Simulation summary

Within PBE+D3(BJ), an ultrathin sheet of rhombohedral molybdenum(IV) sulfide (1L nanosheet) is found to have an electron affinity χ of 4.16 eV. Experiment gives MoS2 (P63/mmc) an electron affinity of 4 eV. Within revPBE, rock salt tin monotelluride(001) surface (space group Fm-3m, no. 225) (6.3 Å thin film) is found to have an electron affinity χ of 3.13 eV. Experimentally, SnTe (cubic, Fm-3m) has an electron affinity of 4.5 eV (298 K). hexagonal yttrium oxide sulfide(11-20) surface (3.8 Å thin film) was studied in DFT-LDA, where its electron affinity χ equals 2.67 eV. Ge₃Si(100) surface (space group P-4m2, no. 115) (H-terminated 9.9 Å slab) was studied in HSE03, where its electron affinity χ equals 3.24 eV.